Q: What does GGA-PBEsol give for Ru4NiPt3Al8 [I4/mmm]?
A: The volume is 13.3 Å³ per atom.

Q: What does GGA-PBEsol give for Mg3Se2S [Pm]?
A: The CBM effective mass is 0.21 m0.

Task: estimate the PBEsol+DMFT result for MnIn4CuSe8 [R3m].
Answer: long-time d-shell moment in the paramagnet (maximum over sites) 4.189 μB and largest instantaneous d-shell moment m_inst 4.275 μB

Task: estimate the GGA-PBEsol result for Au2Cu2Ni5 [Immm] (+2% biaxial strain parallel to (001), zero out-of-plane strain) (remark: doubtful).
Answer: energy difference ΔE with respect to the unstrained lattice 12.69 meV per atom